DFT results

DFT (PBEsol) run on TiMnCo4Zn2(111) surface (P4/mmm) finished: surface energy = 2.63 J m⁻²
hybrid DFT (HSE06) run on CsVO3 (Pbcm) finished: computed electronic band gap = 4.71 eV; vs experimental value: optical gap 3.37 eV (powder, indirect transition, Tauc plot)
DFT (r2SCAN) run on V3MoN4(10-14) surface (P63/mmc) finished: vacuum work function = 3.85 eV
r²SCAN+rVV10 run on ReAlSi (I4mm) finished: total magnetic moment per atom = 0.00 μB per atom